Calculated properties

[HSE06 on r²SCAN geometries] Sb-doped SnO2 (P42/mnm, 3.12% of Sn sites substituted, 8.6×10²⁰ cm⁻³), periodic neutral impurities, r2SCAN lattice of the undoped host, spin-orbit coupling neglected (remark: not checked against measurements): dopant-induced VB edge shift (host-core reference) = -0.034 eV, Bloch spectral weight of the VB edge = 98 %, percentage contribution of antimony to the valence band maximum (VBM) = 0.0 %, CBM shift upon doping, with host-core alignment = -0.225 eV, retained spectral weight at the conduction band minimum (CBM) = 98 %, proportion of the CBM wavefunction residing on Sb = 4.1 %
[HSE06 on r²SCAN+rVV10 geometries] 2H-stacked MoSe2 (P63/mmc) in which chlorine substitutes for 2.08% of the selenium atoms (impurity density 6.7×10²⁰ cm⁻³), layered bulk crystal, periodic neutral dopants, pristine r2SCAN+rVV10 cell, no SOC (remark: not checked against measurements; its carriers are neither clearly free nor bound): dopant-induced VB edge shift (host-core reference) = -0.030 eV, Bloch spectral weight of the VB edge = 99 %, percentage contribution of chlorine to the valence band maximum (VBM) = 0.2 %
[r2SCAN meta-GGA] crystalline germanium (Fd-3m) doped to 1.4×10²¹ cm⁻³ with substitutional indium (3.12 atomic percent), periodically repeated neutral dopants, lattice constants fixed at the undoped r2SCAN values, no SOC, L-point conduction band edge (remark: not checked against measurements): dopant-induced VB edge shift (host-core reference) = 0.213 eV, Bloch spectral weight of the VB edge = 92 %, percentage contribution of indium to the valence band maximum (VBM) = 5.7 %, CBM shift upon doping, with host-core alignment = 0.115 eV, retained spectral weight at the conduction band minimum (CBM) = 91 %, proportion of the CBM wavefunction residing on In = 1.6 %
[HSE06 on r²SCAN geometries] InP:Se (F-43m, N_Se = 7.3×10²⁰ cm⁻³, 3.7% of P sites), ordered neutral dopants, r2SCAN+rVV10 lattice parameters of the pristine host, spin-orbit coupling neglected (remark: not checked against measurements): dopant-induced VB edge shift (host-core reference) = -0.064 eV, Bloch spectral weight of the VB edge = 98 %, percentage contribution of selenium to the valence band maximum (VBM) = 1.5 %, CBM shift upon doping, with host-core alignment = -0.136 eV, retained spectral weight at the conduction band minimum (CBM) = 97 %, proportion of the CBM wavefunction residing on Se = 2.4 %